Computed values

| Formula | Space group | Case | Method | Remark | Result | expt. |
|---|---|---|---|---|---|---|
| Ti2CF2 | P-3m1 | - | r2SCAN+rVV10 | - | volume 11.1 Å3/atom | - |
| LuYO2I2 | P4mm | - | rev-vdW-DF2 | - | formation energy per atom -2.80 eV atom⁻¹ | - |
| nickel chromate | Cmcm | - | a study of an altermagnet's splitting in HSE06 (with r2SCAN's k-mesh correction) | from a coarse k-mesh | HSE06 mean altermagnetic band splitting 0.024 eV | - |
| TmAg4Al | Cmc2_1 | - | DFT-r2SCAN | - | volumetric mass density 9.42 g/cm3; DOS at the Fermi level 0.166 per eV per atom | - |
| Cs4RbCl5 | Cmcm | - | DFT-PBE | - | formation energy per atom -1.97 eV atom⁻¹ | - |
| MnB3 | C2/m | double counting: fixed, kelvin: 600 | PBEsol+DMFT at 600 K with a fixed double counting, paramagnetic | - | E_g (DMFT, paramagnetic) 0.0 eV; correlation-induced mass enhancement calculated with DMFT 1.3; DMFT Sommerfeld coefficient per mole of formula units 2.5 mJ/(mol K²); max. long-lived local moment m_z (DMFT, PM phase) 0.1 μB; maximum root-mean-square z component of the instantaneous local moment in DMFT 1.83 μB | - |
| BaYCuS3 | Cmcm | - | DFT-HSE06 | - | calculated energy gap 2.09 eV | - |
| NiFeVO5 | C2/c | - | DFT-r2SCAN | - | calculated energy gap 1.20 eV | - |
| BaTe2O7 | P2/c | - | DFT-r2SCAN | - | formation energy per atom -1.55 eV atom⁻¹ | - |
| RbEuBi | P4/nmm | - | r2SCAN+rVV10 | the magnetic order is undecided | maximum on-site magnetic moment 6.93 μB; magnetization 0.61 T; energy advantage of parallel spin alignment over the best alternative arrangement 0.0 meV per magnetic atom | - |
| Ca4UTaO9 | P3c1 | - | DFT-r2SCAN | the magnetic order is undecided | maximum on-site magnetic moment 0.87 μB; magnetization 0.05 T | - |
| LiFeCrF6 | P4_2nm | - | r2SCAN+U | - | degree of spin polarisation of a current flowing in the best direction 0.0 %; maximal altermagnetic spin-splitting energy 0.00 eV; avg. altermagnetic splitting ΔE_avg 0.000 eV; energy of the lowest non-altermagnetic order relative to the lowest altermagnetic order -0.1 meV per magnetic atom | - |
| TaNiB2 | Pnma | - | DFT-r2SCAN | - | volumetric mass density 11.46 g/cm3; cohesive energy per atom 6.92 eV atom⁻¹; DOS at the Fermi level 0.21 per eV per atom | TaNiB2 (phase not stated): density 10.1 g/cm³ |
| MgSb2Br2 | R-3m | - | r2SCAN+rVV10 | - | total magnetic moment per atom 0.00 μ_B/atom | - |
| B7Se3 | C2/m | - | r2SCAN+rVV10 | - | volume 13.5 Å3/atom | - |
| Cs3NiO2(O2)2 | C2/c | - | r2SCAN+U | - | volume 23.4 Å3/atom | - |
| K2MgH4 | I4/mmm | - | DFT-r2SCAN | - | total magnetic moment per atom 0.00 μ_B/atom | - |
| Hg | P4132 | - | DFT-r2SCAN | - | total magnetic moment per atom 0.00 μ_B/atom | - |
| LuBiF6 | P312 | - | DFT-HSE06 | - | calculated minimum direct energy gap 6.66 eV; volumetric mass density 4.05 g/cm3; decomposition energy (negative if stable) 159 meV per atom | - |
| IrO(OH) | Pmn21 | - | r2SCAN+rVV10 | - | volume 8.4 Å3/atom | - |
| K2MgSc2S5 | P3m1 | - | r2SCAN+rVV10 | - | volume 22.7 Å3/atom | - |
| Cs2TlScBr6 | Fm-3m | - | r2SCAN+rVV10 | - | volume 37.8 Å3/atom | - |
| Cr3O8 | P-3 | - | r2SCAN+U | the magnetic order is undecided | total magnetic moment per atom 0.18 μ_B/atom | - |
| Li6CdSe4 | P-42m | - | HSEsol | - | volume 19.5 Å3/atom | - |
| BaAu2SiS4 | C222_1 | - | HSEsol | - | calculated minimum direct energy gap 2.36 eV; calculated fundamental gap including spin–orbit effects 1.60 eV; volumetric mass density 6.07 g/cm3; decomposition energy (negative if stable) 8 meV per atom | - |
| MgIn | P-6m2 | - | DFT-r2SCAN | - | volumetric mass density 4.90 g/cm3; decomposition energy (negative if stable) 53 meV per atom; cohesive energy per atom 2.14 eV atom⁻¹; DOS at the Fermi level 0.40 per eV per atom | - |
| NbI2 | F-43m | - | r2SCAN+rVV10 | - | volumetric mass density 6.53 g/cm3; decomposition energy (negative if stable) 108 meV per atom; cohesive energy per atom 3.72 eV atom⁻¹ | - |
| Sn5Ge2As2Te10 | Cm | - | r2SCAN+rVV10 | - | formation energy per atom -0.14 eV atom⁻¹ | - |
| Ti3SbH3 | Pm-3n | - | DFT-r2SCAN | - | total magnetic moment per atom 0.00 μ_B/atom | - |
| FeWN2 | P6_3/mmc | - | r2SCAN+rVV10 | - | volume 9.7 Å3/atom | - |
| BaAg2Sb4 | Fddd | - | DFT-r2SCAN | - | volumetric mass density 6.20 g/cm3; decomposition energy (negative if stable) 92 meV per atom; cohesive energy per atom 2.88 eV atom⁻¹; DOS at the Fermi level 0.08 per eV per atom | - |
| KLi3PbO4 | I4/m | - | DFT-r2SCAN | - | total magnetic moment per atom 0.00 μ_B/atom | - |